HgTe (space group Pa-3) | DFT-HSE06 | calculated VBM–CBM gap 0.00 eV [measured: HgTe (F-43m): band gap = 0.0 eV (300 K)]
Ni5Pt10CuZn3Al (space group Pm) | DFT-r2SCAN | bulk modulus 218 GPa
Ti5Au4 (space group I4/mmm) | DFT-r2SCAN | crystallographic density Dx 11.13 g/cm3 | cohesion energy 4.54 eV/atom | density of states at the Fermi level 0.49 per eV per atom
BiSnTe3 (space group R3m) | r2SCAN+rVV10 | crystallographic density Dx 7.11 g/cm3 | decomposition energy ΔEd (compound minus competing phases) 24 meV/atom | cohesion energy 2.93 eV/atom | density of states at the Fermi level 0.53 per eV per atom
Na4Mg2Al20O33F2 (space group R-3m) | DFT-r2SCAN | mean atomic volume 10.8 Å^3/atom
Mn2Fe3As4 (space group P42/m) | DFT-r2SCAN | mean atomic volume 15.7 Å^3/atom
Gd3NSe3 (space group Pnma) | r2SCAN+rVV10 | bulk modulus 66 GPa
Ga2O3 (space group Pbcn) | DFT-HSE06 | calculated minimum direct band gap 4.46 eV [measured: Ga2O3 (β, C2/m): smallest direct gap = 4.9 eV (ARPES)]
BeHfTe (space group P-3m1) | r2SCAN+rVV10 | G 33 GPa | E-modulus 82 GPa
MgO (space group Fm-3m) | DFT-r2SCAN | hole self-trapping energy 0.33 eV | hole polaron level above the VBM 1.12 eV
MgPtO2(OH)2 (space group C2/m) | DFT-r2SCAN | E_f -1.45 eV/atom
TaMo2Ga2B4 (space group P42/mmc), neutral Ga monovacancy (V_Ga), gallium chemical potential at its upper limit | DFT-r2SCAN | energy of formation 0.17 eV
InBO3 (space group P-62c) | G0W0@r2SCAN (with r2SCAN's spin-orbit coupling added) | calculated minimum direct band gap (G0W0+SOC) 4.76 eV | calculated energy of the minimum direct gap above Eg in G₀W₀ with SO coupling 0.25 eV
Na2Pd3P (space group P4332) | DFT-r2SCAN | E_f -0.55 eV/atom
LiSn4S8 (space group F-43m) | DFT-r2SCAN | magnetic moment 0.00 μB per atom
Hf2Zr7InC8Sb (space group P-6m2) | DFT-r2SCAN | elongation of the equilibrium morphology 1 | degree of flatness of the equilibrium particle shape 12.02 | area fraction of the dominant facet family in the Wulff shape 86 % | mean specific surface energy of the Wulff polyhedron 0.56 J/m^2 | degree of sphericity of the equilibrium crystal habit 0.40